Simulation summary

According to MS0, neutral interstitial N (N_i) in In3GaAl3N7 (Cm, no. 8) (42-atom cell) has a net spin moment of the cell of 1 μB and a largest spin moment on one atom of 0.302 μB.
According to DD-r2SCANH, Ti substituting for Mo in scheelite-type CaMoO4 (I41/a) (1 in 8) has a net spin moment of the cell of 2 μB.
At the PBEsol level, a Rh dopant on an Al site (Rh_Al) in MnAl (Pm-3m, no. 221) (1 in 16) (remark: doubtful) shows a net spin moment of the cell of 30.59 μB.
According to r2SCAN+D3(BJ), a neutral In-site vacancy (V_In) in SrIn2N2 (P63/mmc, no. 194) (40-atom cell) has a net spin moment of the cell of 1 μB and a largest spin moment on one atom of 0.331 μB.
According to HISS, neutral interstitial vanadium in VNbO4 (Pmma, no. 51) (24-atom cell) has a net spin moment of the cell of 11 μB and a largest spin moment on one atom of 2.281 μB.
At the LDA level, a neutral Sb-site vacancy (V_Sb) (site 5 of 6) in InAl5Sb6 (Pm, no. 6) (24-atom cell) (remark: doubtful) shows a net spin moment of the cell of 0.000 μB and a largest spin moment on one atom of 0.000 μB.
According to r2SCAN, a neutral Cd vacancy in LiCd2GaS4 (I-42m) (32-atom cell) has a net spin moment of the cell of 2 μB and a largest spin moment on one atom of 0.271 μB.
At the PBEsol level, a P dopant on an O site (P_O) (site 2 of 2) in Y3ScO6 (R-3, no. 148) (1 in 24) shows a net spin moment of the cell of 1 μB and a largest spin moment on one atom of 0.476 μB.
At the HLE17 level, a Ni dopant on a Zn site (Ni_Zn) (site 1 of 3) in ordered Mg0.375Cd0.125Zn0.5O (C2, no. 5) (1 in 8) shows a net spin moment of the cell of 2 μB and a largest spin moment on one atom of 1.601 μB.
At the PBEsol+D3(BJ) level, an As dopant on a S site (As_S) (next to 2 Cd and 2 Zn) in ordered Cd0.25Zn0.75S0.5Se0.5 (Amm2, no. 38) (12.5% As) (remark: doubtful) shows a net spin moment of the cell of 0.300 μB and a largest spin moment on one atom of 0.106 μB.
According to LDA, a neutral Zn vacancy (site 1 of 3) in 6H-ZnS (P63mc) (36-atom cell) (remark: doubtful) has a net spin moment of the cell of 0.000 μB.
According to PBEsol+SOC, neutral antisite Ti on the Pt sublattice (Ti_Pt) in ordered TiPtGe0.25Si0.75 (I-42m, no. 121) (24-atom cell) has a net spin moment of the cell of 3.914 μB, a largest spin moment on one atom of 1.104 μB and a largest orbital moment on one atom, in size of 0.018 μB.
At the LDA level, neutral Cu at an interstitial site (Cu_i) in ordered CdS0.2Te0.8 (Cm, no. 8) (30-atom cell) (remark: doubtful) shows a net spin moment of the cell of 0.001 μB and a largest spin moment on one atom of 0.000 μB.
At the PBEsol+SOC level, a Hf dopant on a Gd site (Hf_Gd) in GdCu4In (F-43m, no. 216) (1 in 4) (remark: doubtful) shows a net spin moment of the cell of 21.05 μB, a largest spin moment on one atom of 6.756 μB and a largest orbital moment on one atom, in size of 0.047 μB.
At the r2SCAN level, a Co dopant on a Fe site (Co_Fe) in alpha-FeSi2 (12.5% Co) (remark: doubtful) shows a net spin moment of the cell of 2.655 μB.
At the HSE06 level, a neutral In-site vacancy (V_In) (site 2 of 2) in YSc4In3N8 (P2/m, no. 10) (32-atom cell) (remark: doubtful) shows a net spin moment of the cell of 3 μB.
At the GAM level, a neutral H vacancy (2-fold site) in K2AlH5 (P4/mmm) (32-atom cell) shows a net spin moment of the cell of 1 μB and a largest spin moment on one atom of 0.043 μB.
At the r2SCAN level, a neutral O-site vacancy (V_O) (site 1 of 3) in La2WO6 (P21/c, no. 14) (36-atom cell) shows a net spin moment of the cell of 2 μB and a largest spin moment on one atom of 0.489 μB.
According to PBEsol, a N dopant on an O site (N_O) (2-fold site) in Ca3Ga2O6 (I4/mmm, no. 139) (16.7% N) has a net spin moment of the cell of 1 μB and a largest spin moment on one atom of 0.600 μB.
At the WC level, Ni substituting for Rh in Sr3InRhO6 (R-3c) (1 in 4) shows a net spin moment of the cell of 1 μB and a largest spin moment on one atom of 0.769 μB.
At the r2SCAN level, a Zn dopant on a Li site (Zn_Li) in LiSr2SiO4F (P21/m, no. 11) (1 in 4) shows a net spin moment of the cell of 1 μB and a largest spin moment on one atom of 0.148 μB.
According to LDA, Zn substituting for B in Li3ScB2O6 (P21/c) (1 in 8) has a net spin moment of the cell of 1 μB and a largest spin moment on one atom of 0.343 μB.
At the r2SCAN+rVV10 level, Re substituting for W in WO3 (P-421m) (1 in 8) (remark: doubtful: the cell isn't fully relaxed) shows a net spin moment of the cell of 0.333 μB and a largest spin moment on one atom of 0.059 μB.
At the r2SCAN+D3(BJ) level, a neutral Hf interstitial in La2HfO5 (C2/c) (48-atom cell) shows a net spin moment of the cell of 2 μB.
At the PBEsol level, Mn substituting for Co (site 3 of 3) in Co5CuAl6 (Cmmm) (10% Mn) (remark: doubtful) shows a net spin moment of the cell of 0.733 μB.
According to r2SCAN+D3(BJ)-ATM, a neutral Mg vacancy in MgCdZnS3 (Cm) (36-atom cell) has a net spin moment of the cell of 1.992 μB and a largest spin moment on one atom of 0.315 μB.
At the optB86b-vdW+U level, a Ba dopant on a K site (Ba_K) (12-fold site) in K3ScV2O8 (P-3m1, no. 164) (16.7% Ba) shows a net spin moment of the cell of 1 μB and a largest spin moment on one atom of 0.374 μB.
At the r2SCAN+rVV10 level, neutral antisite As on the N sublattice (As_N) in CaMn2NAs (Cmcm, no. 63) (30-atom cell) shows a net spin moment of the cell of 0.000 μB and a largest spin moment on one atom of 3.447 μB.
At the DD-PBE0 level, Cd substituting for Sc in wolframite-type ScTaO4 (P2/c) (1 in 4) shows a net spin moment of the cell of 1 μB and a largest spin moment on one atom of 0.223 μB.
According to r2SCAN+rVV10, a Ni dopant on a Mg site (Ni_Mg) in MgVO3 (Cmcm, no. 63) (1 in 6) has a net spin moment of the cell of 8 μB and a largest spin moment on one atom of 1.642 μB.
According to LDA, an As dopant on a S site (As_S) (next to 3 Cd and 1 Mg) in ordered Mg0.5Cd0.5S0.5Se0.5 (P3m1, no. 156) (1 in 8) (remark: doubtful: the moment doesn't fit the electron count, so bands are partly filled on this k-mesh) has a net spin moment of the cell of 0.574 μB and a largest spin moment on one atom of 0.327 μB.
At the r2SCAN+rVV10 level, a Na dopant on a Mg site (Na_Mg) in MgSc2MnO6 (R-3, no. 148) (1 in 4) shows a net spin moment of the cell of 11 μB and a largest spin moment on one atom of 2.601 μB.